Calculations on a substitutional cobalt impurity (Co_C) in carbon in Fd-3m (charge -2, spin 3/2, about Td symmetry, nucleus: C with 3 C at 1.49 Å and 1 Co at 1.78 Å, 1.78 Å from the atom with the most spin, mean of 4 alike) with HSE yield a carbon-13 contact hyperfine coupling of -5.14 MHz, a ¹³C anisotropic hyperfine parameter b (A∥ = a + 2b) of 5.55 MHz, a net spin within the atom's Voronoi cell of 0.115 electrons and a p contribution to the site's PAW-sphere spin magnetisation of 0.059 electrons. Calculations on O on C's site next to Sc on Si's site in 4H-SiC in P63mc (4H polytype, charge 0, spin 1/2, on the hexagonal site of C and the quasi-cubic site of Si, about C1 symmetry, nucleus: C with 4 Si at 1.86 to 1.89 Å, 1.86 Å from the atom with the most spin, the higher in isotropic coupling's size of 2 such) with r2SCAN on HSE06 geometries (remark: in a test radical the isotropic part was over 25% off the all-electron value) yield a carbon-13 contact hyperfine coupling of 28.4 MHz and a ¹³C anisotropic hyperfine parameter b (A∥ = a + 2b) of 5.43 MHz.